{"compound": "clean TiN(100)", "system": "tris(acetylacetonato)rhodium adsorbed, 1.78 nm² periodic slab, gas held at 10 Pa", "method": "transition-state theory on rev-vdW-DF2//r2SCAN+rVV10", "remark": "not checked against measurements; crowded by its periodic images; the adsorbed molecule has a nearly broken bond", "lg θ_eq for molecular adsorption at 250 °C, with no reactions considered": 0.0}
{"compound": "a-HfO2 slab with 6.7 surface OH per nm²", "system": "reaction O-H* + Y(MeCp)3 → O-Y(MeCp)2* + MeCpH (Y(MeCp)3 = tris(methylcyclopentadienyl)yttrium) at a full inhibitor layer of aniline (bound by aniline + OH* → C6H6N* + H2O; 4.2 per nm²), 1.19 nm² periodic slab, gas held at 10 Pa", "method": "transition-state theory on ωB97M-V//r2SCAN+rVV10", "remark": "not checked against measurements; a surface atom is drawn up, over an unknown barrier; from a constrained structure, not a true saddle; one patch of a glass that a learned potential made; with estimated vibrations", "Arrhenius activation energy for reaction from the adsorbed state (250 °C) [eV]": 3.52, "common logarithm of the forward reaction rate coefficient (per second, from the adsorbed state) at 250 °C": -22.8, "log10 of the reaction probability per surface collision at 250 °C": -32.3}